Simulation summary

compound, space group, functional, Raman shift of the strongest line above 50 cm⁻¹ [cm^-1], dS/dΩ of the strongest Raman line with ω > 50 cm⁻¹ [10⁻⁹ per cm and steradian], Raman efficiency summed over all non-longitudinal modes above 50 cm⁻¹ [10⁻⁹ per cm and steradian], integrated intensity of the strongest Raman peak relative to the total above 50 cm⁻¹ (LO modes excluded) [%], highest Γ-point phonon frequency without LO–TO splitting [cm^-1]
Ac2CoGaO6, "Fm-3m, cubic", r2SCAN+U, 738, 210.0, 583.7, 36, 738